zavaritskite (BiOF) was studied in r2SCAN+rVV10, where its calculated bandgap equals 3.77 eV. As measured, it has a band gap of 3.64 eV.
Within DFT (r2SCAN), PbNb₂O₆ (No. 15) is found to have a calculated bandgap of 3.23 eV.
Within DFT (r2SCAN), Cs₂SrSiS₄ (No. 121) is found to have a calculated bandgap of 3.41 eV.
Si₃B₄O₁₂ (No. 5) was studied in r2SCAN+rVV10, where its calculated bandgap equals 6.83 eV.
Within hybrid DFT (HSE06), Ca₃V₂O₈ (No. 14) is found to have a calculated bandgap of 5.63 eV. In experiments on Ca3V2O8 (R3c), the optical gap is 3.5 eV (fundamental absorption boundary, optical absorption).
LaBiAl₂O₆ (No. 146) was studied in hybrid DFT (HSE06), where its calculated bandgap equals 4.61 eV.
Within DFT (r2SCAN), antiperovskite Li₃HTe is found to have a calculated bandgap of 3.42 eV.
Within DFT (r2SCAN), Ta₃MoTc₃ (No. 65) is found to have a calculated bandgap of 0.00 eV.